Computed values

tetragonal CuGaMg<sub>2</sub>Te<sub>4</sub> in I-42m was studied in r2SCAN, where its computed band-gap energy equals 1.26 eV.

monoclinic F<sub>2</sub>H<sub>2</sub>OV<sub>2</sub> in C2/c was studied in optB88-vdW, where its magnetic moment per atom equals 0.57 Bohr magnetons per atom.